Simulation summary

Crystal  System  Method  Electron affinity [eV]
MoO3  sheet, +0.5% biaxial strain in its plane  TPSS  6.75
MoWTe4  sheet, +0.75% biaxial strain in its plane  HSE06@PBE  3.25
TlI  sheet  PBEsol  2.64
Bi2Te2S  sheet  PBEsol  4.42